Simulation summary

compound; case; functional; magnetic moment enclosed by the atom-centred spheres of the TiCl₂ at a simulation time of 376.16 fs [μB]
initially bare TiN(100), with N replaced by 3 Cl at 2.8 per nm²; recoil ejection of TiCl2 from the surface, kick along the outward normal to the group TiCl2 as a whole with ligands that it shared with its neighbours, which has 3 Ti-N and 5 Cl-Ti bonds to the surface and whose Ti lies 2.69 Å below the highest atom, 0.71 nm² cell at 0 K, one trajectory after a recoil of 11.29 eV; r2SCAN molecular dynamics; 1.49